Computed values

LuZrAs [P4/nmm, tetragonal]
functional: DFT (PBE)
magnetization M: 0.0 μB/atom